DFT results

antiferrodistortive strontium titanate, point defect Cr_Ti, charge 0, spin 1, about C1 symmetry, nucleus: Ti with 6 O at 1.87 to 2.06 Å, 3.86 Å from the atom with the most spin, mean of 2 alike by hybrid DFT (HSE06) (remark: not checked against measurements; some of the distortion may be the host's own) => nuclear quadrupole coupling constant C_Q of ⁴⁷Ti 3.94 MHz, quadrupolar asymmetry parameter η_Q 0.38
HfSiO4 (I41/amd), Al on Si's site next to Ti on Hf's site, charge +2, spin 3/2, about C1 symmetry, nucleus: Ti with 7 O at 1.93 to 2.30 Å, part of the defect, 4.64 Å from the atom with the most spin by PBEsol on HSE06 geometries (remark: not checked against measurements; the sign means little, as η is near 1) => nuclear quadrupole coupling constant C_Q of ⁴⁷Ti -36.5 MHz
rutile (titanium dioxide), point defect Cr_Ti, charge -1, spin 3/2, about D2h symmetry, nucleus: Ti with 6 O at 1.93 to 2.02 Å, 3.54 Å from the atom with the most spin, mean of 4 alike by PBEsol on HSE06 geometries (remark: not checked against measurements) => nuclear quadrupole coupling constant C_Q of ⁴⁷Ti -13.0 MHz
beta-gallium oxide, Ti_Ga-Be_Ga, charge +1, spin 1/2, on the Ga site with 4 O at a mean 1.84 Å and the Ga site with 6 O at a mean 2.00 Å, about Cs symmetry, nucleus: Ti with 6 O at 1.87 to 2.10 Å, part of the defect, 3.51 Å from the atom with the most spin by hybrid DFT (HSE06) (remark: not checked against measurements) => nuclear quadrupole coupling constant C_Q of ⁴⁷Ti 21.0 MHz, quadrupolar asymmetry parameter η_Q 0.35
4H-SiC (P63mc), Si on C's site next to Ti on Si's site, 4H polytype, charge +3, spin 1/2, on the quasi-cubic site of C and the quasi-cubic site of Si, about Cs symmetry, nucleus: Ti with 2 Si at 2.25 to 2.29 Å and 4 C at 2.33 to 2.63 Å, part of the defect and with the most spin by PBEsol on HSE06 geometries (remark: not checked against measurements; the ground state is unsure) => nuclear quadrupole coupling constant C_Q of ⁴⁷Ti -68.5 MHz
bixbyite In2O3 (Ia-3), N on O's site next to Ti on In's site, charge +1, spin 1/2, on the In site with 6 O at a mean 2.19 Å, about C1 symmetry, nucleus: Ti with 5 O at 1.90 to 2.19 Å and 1 N at 2.02 Å, part of the defect, 2.02 Å from the atom with the most spin by DD-PBE0 on HSE06 geometries (remark: not checked against measurements; this charge is never the stable one) => nuclear quadrupole coupling constant C_Q of ⁴⁷Ti -23.6 MHz